First-principles data

| compound | space group | system | theory | result |
|---|---|---|---|---|
| MgZnSe2 | P3m1 | neutral Zn vacancy (site 1 of 3), 36-atom cell | vdW-DF | net spin moment of the cell 1.97 μB; largest spin moment on one atom 0.463 μB |
| HfSnGe2Si2N8 | P1 | - | PET-OMAD-S (machine-learned potential) | bulk modulus 156 GPa |